{"formula": "Ti4O5", "sg": "I4/m", "xc": "r²SCAN+U shifted to the HSE06 gap", "refractive index extrapolated to infinite wavelength": 3.21, "electronic contribution to the dielectric constant": 10.3, "real part of the complex refractive index at 589 nm": 3.55, "Δn(λ → ∞)": 1.209, "Δn at 589 nm": 0.867, "lowest photon energy with direct absorption coefficient α_dir ≥ 1 μm⁻¹ [eV]": 1.53}
{"formula": "La₄BiPTe₂", "sg": "No. 10", "xc": "r²SCAN+rVV10", "plasma energy [eV]": 3.05, "RMS Fermi velocity [×10⁵ m/s]": 5.01, "electrical resistivity times electron MFP [×10⁻¹⁶ Ω m²]": 27.9, "lowest plasma frequency ωp [eV]": 2.82, "Drude plasma energy (maximum over directions) [eV]": 3.17, "product of bulk resistivity and mean free path (ρ0λ) along the optimal axis [×10⁻¹⁶ Ω m²]": 26.2}
{"formula": "Sc₄Ni₂RhZn", "sg": "No. 166", "xc": "r²SCAN", "Bader partial charge averaged over Sc sites [e]": 1.51, "Bader partial charge averaged over Ni sites [e]": -1.45, "Bader partial charge averaged over Rh sites [e]": -1.95, "Bader partial charge averaged over Zn sites [e]": -1.18}
{"formula": "SrLa₅F₁₇", "sg": "No. 1", "xc": "r²SCAN", "electron occupation of the 5d subshell per lanthanum atom": 0.9, "La 5d-band center vs. VBM (occupied states) [eV]": -2.10, "electron occupation of the 4f subshell per lanthanum atom": 0.2, "La 4f-band center vs. VBM (occupied states) [eV]": -1.31, "electron occupation of the 2p subshell per fluorine atom": 5.5, "F 2p-band center vs. VBM (occupied states) [eV]": -1.25}